BaSn3 (space group Pm-3m) by PBE -> density 6.61 g/cm³, energy above competing phases 82 meV/atom, cohesive energy 3.24 eV/atom, states at Fermi level 0.25 per eV per atom
nickel zinc aluminum germanide (Ni₃ZnAlGe) (space group P6̄m2), spin polarization neglected by r2SCAN -> density 6.88 g/cm³, cohesive energy 4.13 eV/atom, states at Fermi level 0.372 per eV per atom
intermetallic PdPtSn₂ (space group P3̄m1) by r2SCAN -> density 11.06 g/cm³, energy above competing phases -1 meV/atom, cohesive energy 4.63 eV/atom, states at Fermi level 0.38 per eV per atom
intermetallic TaIrAl₂ (space group Fm3̄m) by r2SCAN -> density 11.81 g/cm³, energy above competing phases 390 meV/atom, cohesive energy 5.92 eV/atom, states at Fermi level 0.449 per eV per atom
Rb2ZrS2F2 (space group C2/m) by r2SCAN+rVV10 -> density 3.77 g/cm³, energy above competing phases -40 meV/atom, cohesive energy 4.85 eV/atom
radium strontium iodide (Ra₂SrI₆) (space group P3̄m1) by r2SCAN+rVV10 -> density 5.09 g/cm³, energy above competing phases 49 meV/atom, cohesive energy 3.54 eV/atom
intermetallic CaMgCd (space group P4/nmm) by r2SCAN -> density 3.57 g/cm³, energy above competing phases 20 meV/atom, cohesive energy 1.88 eV/atom, states at Fermi level 0.58 per eV per atom
potassium telluride (K₂Te₃) (space group Immm) by r2SCAN+rVV10 -> density 4.25 g/cm³, energy above competing phases 6 meV/atom, cohesive energy 2.72 eV/atom